Calculated properties

SrLa2RhO6 [P21/c] was studied in r2SCAN meta-GGA, where its magnetic moment at the Rh site equals 0.55 μB.